Calculated properties

TiO2 (Pnma), (010) surface, 7.5 Å film by HSE → electron affinity 4.0 eV; vs experiment: TiO2 (rutile, P42/mnm): electron affinity 4 eV (single crystal, vacuum-reduced n-type, derived using Au work function 4.9 eV, Au Schottky barrier height)